| compound | symmetry | system | functional | remark | result |
|---|---|---|---|---|---|
| O₁₂P₃SbTi | R3̄ | - | r2SCAN+U+rVV10 | - | volume 12.9 Å³/atom |
| TiV3Pt8 | Amm2 | (111) surface | DFT-r2SCAN | - | surface energy 2.21 J/m2 |
| CrNb₁₅Ni₈O₄₈ | P1 | - | r2SCAN+U | - | formation energy -2.57 eV/atom |
| Nb₄O₅(201) surface | P4₂/nmc | - | DFT-r2SCAN | on (201), next to Nb | barrier to splitting gaseous CH4 in r2SCAN 0.19 eV; barrier to splitting adsorbed CH4 in r2SCAN 0.33 eV; transition-state energy for splitting CH4 in r2SCAN 0.19 eV; energy of CH4's fragments side by side in r2SCAN -0.62 eV |
| ordered Mg₀.₇₅Cd₀.₂₅S | P4̄3m | - | r2SCANh | - | computed least direct gap 3.90 eV; computed band gap with spin-orbit coupling 3.87 eV; density 2.80 g/cm³; energy above competing phases 25 meV/atom |
| Ir₅Si₃ | R3̄m | - | DFT-r2SCAN | - | bulk modulus 270 GPa |
| VNi20Sn2B6 | Fm-3m | (111) surface | DFT-r2SCAN | - | adsorption energy of whole H2O in r2SCAN -0.64 eV |
| CdMg₂P₂ | I4̄2d | - | DFT-r2SCAN | - | magnetic moment 0.00 μB/atom |
| Cl₆K₂PbSn | P2₁/c | - | r2SCAN+rVV10 | - | magnetic moment 0.00 μB/atom |
| As₂Pd₂Sr(114) surface | I4/mmm | - | DFT-r2SCAN | - | surface energy 0.74 J/m2 |
| In4Se5S | Imm2 | - | DFT-r2SCAN | - | bulk modulus 50 GPa |
| defect chalcopyrite In₂Te₄Zn | - | - | r2SCAN+rVV10 | - | formation energy -0.47 eV/atom |
| Li₅MgNaTe₄(201) surface | Pmmn | against: InP | HSE06, as a correction to r2SCAN+rVV10 | - | ionisation energy by HSE06 4.97 eV; electron affinity by HSE06 1.60 eV |
| SiSrZn | P6̄m2 | - | DFT-r2SCAN | - | shear modulus 41 GPa; Young's modulus 98 GPa |
| Bi2OSe2 | P4/nmm | - | r2SCAN+rVV10 | - | formation energy -0.74 eV/atom |
| MnP-type ZrTe | Pnma | (101) surface | DFT-r2SCAN | on (101), with the saddle 0.33 eV below the gas | barrier to splitting gaseous N2 in r2SCAN 0.00 eV |